| Crystal | Symmetry | Case | Functional | Density of electronic states g(E) within roughly 0.2 eV on either side of the Fermi level [states/eV per atom] | Spin polarisation in the vicinity of the Fermi level [%] | Largest single-site spin moment (m_max) [μB] |
|---|---|---|---|---|---|---|
| Ni₄Pt₃(010) surface | No. 71 | 5.4 Å slab | WC | 1.508 | -60.07 | 0.855 |